Simulation summary

rhombohedral Rh3Y2Ge [R-3m], Ca on the Y site (Ca_Y), 1 in 8 / HSE12s / density of states within about 0.4 eV of the Fermi level 0.410 states/eV per atom
tetragonal Pt3MnLa2As4 [P-4m2] / vdW-DF-cx (remark: not the ground state) / density of states within about 0.4 eV of the Fermi level 0.499 states/eV per atom / spin polarisation near the Fermi level -33.05 % / largest spin moment on one atom 3.510 μB
trigonal niobium monosulfide [P-3m1], C on the S site (C_S), 1 in 18 / DFT-r2SCAN / density of states within about 0.4 eV of the Fermi level 0.599 states/eV per atom
monoclinic Ni9Hf2Y [C2/m], neutral vacancy on the Ni sublattice (V_Ni) (site 2 of 3), 36-atom cell / r2SCAN+rVV10 / density of states within about 0.4 eV of the Fermi level 0.906 states/eV per atom
Pd3Al [I4/mcm], Ge substituting for Al, 1 in 8 / r2SCAN+SOC / density of states within about 0.4 eV of the Fermi level 0.499 states/eV per atom
Ti5Si3O [P63/mcm], Zr substituting for Ti (8-fold site), 3.33% Zr / DFT-r2SCAN / density of states within about 0.4 eV of the Fermi level 0.511 states/eV per atom
monoclinic CoMnCa2Ba2N4 [Cm] / BEEF-vdW / density of states within about 0.4 eV of the Fermi level 0.476 states/eV per atom / spin polarisation near the Fermi level 2.42 % / largest spin moment on one atom 1.542 μB
triclinic GeSiC [P1], Pb on the Ge site (Pb_Ge) (site 3 of 4), 1 in 8 / DFT (LDA) / density of states within about 0.4 eV of the Fermi level 0.153 states/eV per atom